MACE-MPA-0 (machine-learned potential) gives Ag$_{6}$BrO$_{5}$P (F$\bar{4}$3m, No. 216) a volume of 17.1 Å³/atom.

DFT-PBEsol gives BaCa$_{5}$O$_{6}$ (C2/m, No. 12) ((001) in-plane biaxial strain of +1.5%) (remark: doubtful) a hole mass (harmonic mean over directions) of 1.246 m_e.

r2SCAN+rVV10 gives Hf$_{3}$Se$_{7}$SnTe (P3m1, No. 156) ((0001) in-plane biaxial strain of +2.4%) a strain normal to the (0001) plane of -1.405 %.

SCAN0 gives MgPb$_{3}$S$_{4}$ (P4/mmm, No. 123) ((001) in-plane biaxial strain of +2%) a calculated band gap of 1.77 eV.